PBE0 gives ordered ZnS₀.₆Se₀.₄ (space group R3m) a calculated smallest direct gap of 3.337 eV.
HSE06@PBE predicts that TlGaO₂ (space group Fd-3m) (at 5 gigapascals) has a calculated smallest direct gap of 3.710 eV.
DFT-PBEsol predicts that cubic Cs₂AgInCl₆ has a calculated smallest direct gap of 0.780 eV.
DFT-PBE predicts that YSb₅O₁₂ (space group R-3m) has a calculated smallest direct gap of 3.236 eV.
DFT-HSE06 gives ordered Hf₀.₅Ti₀.₅O₂ (space group Cmmm) (with the lattice vectors of GeTiO₄) a calculated smallest direct gap of 4.319 eV.
HSE06@PBE gives WO3 (space group Pm-3m) (-3% uniaxial strain along [001]) a calculated smallest direct gap of 3.186 eV. Measurements on unstrained WO3 (P21/c) find a smallest direct gap of 3.5 eV (direct optical gap, photoelectrochemical).
DFT-PBEsol predicts that Cu₄TiS₄ (space group I-42m) ((001) biaxial strain, ε = -1.5%) has a calculated smallest direct gap of 1.747 eV.
GW (G0W0 from PBE) predicts that TlSbI₄ (space group Cmmm) has a calculated smallest direct gap of 1.305 eV.
DFT-HSE06 gives TaNbV2O10 (space group Pm) a calculated smallest direct gap of 3.434 eV.
DFT-r2SCAN gives Hf3SnO8 (space group P-4m2) (at 4 GPa) a calculated smallest direct gap of 3.451 eV.
PW91 predicts that Al₃P₂As (space group P3m1) (-2.4% biaxial strain parallel to (0001), zero out-of-plane strain) has a calculated smallest direct gap of 2.424 eV.
HSE03 gives ordered Si₀.₅Ge₀.₅ (space group R-3m) (ε = +2% along [11-20], all other strain components zero) a calculated smallest direct gap of 1.068 eV.
HSE06@PBE predicts that ordered LiTa₀.₅Nb₀.₅O₃ (space group R-3) ((10-10) biaxial strain, ε = -1%) has a calculated smallest direct gap of 4.843 eV.
PBE0@PBE predicts that Al₁₂Sb₃PAs₈ (space group Cm) ((001) biaxial strain, ε = +0.5%) has a calculated smallest direct gap of 2.760 eV.
DFT-r2SCAN predicts that a sheet of Ga3TeSeS (+0.75% biaxial strain in its plane) has a calculated smallest direct gap of 2.137 eV.
rev-vdW-DF2 predicts that CdPbSSe (space group R3m) ((10-10) biaxial strain, ε = +2%) has a calculated smallest direct gap of 0.852 eV.